1. GeSb$_{2}$Se$_{2}$Te$_{2}$, sheet, +1.2% in-plane biaxial strain: GLLB-SC m$_{e}$* 0.15 m_e
2. monoclinic Ge$_{2}$SiN$_{4}$ in Cc, no. 9, at 4 gigapascals: PBEsol m$_{e}$* 0.32 m_e
3. Na3BN2 in P21/c: r2SCAN m$_{e}$* 0.46 m_e
4. hexagonal ordered W$_{0.25}$Mo$_{0.75}$S$_{2}$ in P$\bar{6}$m2, no. 187, +1.5% strain along the [11$\bar{2}$0] axis, no transverse cell relaxation: LDA (remark: doubtful) m$_{e}$* 0.63 m_e